Calculated properties

Formula & Symmetry & Case & Theory & Remark & Result \\
\hline
In₃Se₂S & No. 8 & - & PET-OMAD-S+D3(BJ) (machine-learned potential) & - & minimum optical phonon frequency ω_min at the Γ point (imaginary modes negative) 37.36 cm-1 \\
KSbO3 & R-3 & Pb substituting for K, 1 in 8 & RPBE & - & computed widest DOS gap near the Fermi level EF 2.870 eV; computed E_gap (HOMO-LUMO) 0.000 eV \\
antifluorite Mg₂Si & - & neutral Si monovacancy (V_Si), cell size N_atoms = 24 & DFT-PBEsol & doubtful: the moment doesn't fit the electron count, so bands are partly filled on this k-mesh & total magnetic moment per cell 0.718 μ_B; largest local spin magnetic moment μ_spin 0.011 μ_B \\
InGaAsSb & No. 156 & - & AM05 & doubtful: it includes the strain energy of another functional's geometry & heat of formation -0.11 eV atom⁻¹ \\